First-principles data

Task: estimate the MS2 result for a freestanding sheet of Al<sub>8</sub>Te<sub>4</sub>SeS<sub>3</sub>.
Answer: electron affinity (EA) 3.78 eV

Q: What does HSE03 give for the (100) facet of Ga<sub>3</sub>AsSb<sub>2</sub> [I-4m2] (8.5 Å thick film)?
A: The electron affinity (EA) is 3.88 eV.

Q: What does PW91 give for the (10-10) facet of hexagonal ZnTe [P6<sub>3</sub>mc] (11.3 Å thick film)?
A: The electron affinity (EA) is 3.73 eV.
Experiment gives ZnTe (F-43m) an electron affinity of 3.5 eV (approximate value).

Task: estimate the PBE result for the (010) facet of TiSiN<sub>2</sub>O [Cc] (11.6 Å thick film).
Answer: electron affinity (EA) 3.40 eV